Calculated properties

crystal & symmetry & case & theory & energy required to release solid lithium [eV per Li atom] & mass fraction released as Li in the first step [%] \\
\hline
lithium strontium calcium oxide Li$_{2}$SrCa$_{2}$O$_{4}$ & R-3m & species: Li & r2SCAN meta-GGA & 2.80 & 5.7 \\
lithium calcium orthosilicate & I-42m & species: Li & r2SCAN meta-GGA & 3.43 & 4.8 \\